ZrHfO4 in Pc, monoclinic, H-W pair (H_i–W_Hf), polar orthorhombic phase, Hf and Zr in alternate (001) planes, charge +1, spin 1, about C1 symmetry, nucleus: W with 7 O at 2.03 to 2.21 Å and 1 H at 2.41 Å, part of the defect and with the most spin by HSE06 (remark: transition-metal guests' couplings missed their lab check; much of the isotropic part may be the PAW potential's error; the PAW potential made test molecules' isotropic parts too large; the orbital term is left out, and may be large; the isotropic part lacks core polarization; in a test radical the isotropic part was over 25% off the all-electron value) -> isotropic hyperfine parameter a for ¹⁸³W -186 MHz